compound, system, method, remark, result
bare Cu(100), "P atom (bonded to 3 H, and to Cu of the surface) of intact adsorbed PH3, coverage 0.99 per nm²", r²SCAN ΔSCF on r²SCAN+rVV10 geometries, not checked against measurements, "shift in P 2p3/2 core ionisation energy (binding energy plus adsorbate-free surface work function) relative to phosphorus attached to 3 H in PH3 gas -1.35 eV; initial-state P 2p3/2 binding energy shift (vs. P bound to 3 H in gaseous PH3, work function of the adsorbate-free surface added) 1.79 eV; final-state (FS) term of the P 2p3/2 CLS (ref. P bound to 3 H in PH3 gas, adsorbate-free surface WF added) -3.14 eV"
clean Ge(100)-p(2×2) surface with asymmetric dimers, "P atom (bonded to 3 H, and to Ge of the surface) of intact adsorbed PH3, 0.78 nm⁻² coverage", PBEsol ΔSCF on r²SCAN+rVV10 geometries, not checked against measurements, ΔE_B(P 2p3/2) relative to P bound to 3 H in PH3(g) -0.72 eV